compound, space group, system, functional, remark, result, experiment
Sc1 Se3 Si1, R-3, "two-dimensional crystal, 1 monolayer", rVV10, -, calculated E_gap 1.23 eV, -
half-Heusler ScNiBi, -, "(110)-oriented surface, thickness t = 8.7 Å", MACE-MPA-0 (machine-learned potential), -, surface energy σ 1.06 J/m^2, -
Cr1 Hf1 Mn3 Zr1, R3m, -, PBEsol, -, theoretical density 9.661 g cm⁻³; mean nearest-neighbor separation 2.549 Å; average distance from Zr to its 16 nearest neighbors 2.911 Å; average distance from Hf to its 16 nearest neighbors 2.911 Å, -
O1 S1 Sb2 Te1, C2/m, -, HSE06+D3(BJ), -, calculated E_gap 0.87 eV, -
S5 Se3 Sn3 Ti1, P1, "neutral S vacancy (V_S) (site 3 of 5), 24-site supercell", r2SCAN-L, -, D(E) averaged from about 0.4 eV below to about 0.4 eV above EF 0.182 states/eV per atom, -
Ba3In2Sn3, P21/m, "Al substituting for Sn (9-fold site), 1 in 12", r²SCAN, -, "lattice parameter along the a axis 4.991 Å; lattice parameter b 16.90 Å; unit-cell parameter c 7.089 Å; doped-site bond distance d_avg, averaged over the 2 nearest neighbours 2.901 Å; volume change per atom -0.311 %", -
SrCu4Sn2, I4/mcm, "(101) surface, 14.0 Å film", PBEsol, -, surface energy σ 1.03 J/m^2, -
barium zirconate (BaZrO₃), R-3c, "substitutional Ta on the Zr site (Ta_Zr), on 1 of 6 sublattice sites", DSH, -, calculated widest gap in the density of states around EF 4.950 eV; calculated energy of the lowest unoccupied state relative to the highest occupied state 0.000 eV, "undoped BaZrO3 (cubic perovskite, Pm-3m): band gap = 5.3 eV"
Ga2Se2Te, I41md, "Cr substituting for Ga, 1 in 16", DD-r2SCANH, -, calculated widest gap in the density of states around EF 1.587 eV; calculated energy of the lowest unoccupied state relative to the highest occupied state 1.587 eV; total magnetization of the cell 3 μ_B; largest on-site spin moment 3.243 μ_B, -
B1 In1 P2, P3m1, "(11-20)-oriented surface, thickness t = 7.2 Å", PBEsol, -, electron affinity 4.24 eV, -
Al1 As2 In3 P2, Fmm2, -, HSE06, -, volume per atom 25.5 Å³ per atom, -
Nb4W2Si3Ge, Amm2, -, revTPSS, -, D(E) averaged from about 0.4 eV below to about 0.4 eV above EF 0.595 states/eV per atom, -
C4 Cr1 Mo2 N2 Nb3, C2/m, -, PET-OMat-S (machine-learned potential), not the ground state, K0 262 GPa, -
In1 S1 Sc2, R-3m, "(11-20)-oriented surface, thickness t = 3.5 Å", LDA, -, work function 3.73 eV, -
Ag2 Er1 In1, Fm-3m, -, r²SCAN, -, magnetic moment per atom 0.72 μ_B/atom, -
Mo4 V1, C2/m, "(100)-oriented surface, thickness t = 18.9 Å", LDA, doubtful: it includes the strain energy of another functional's geometry, surface energy σ 3.27 J/m^2, -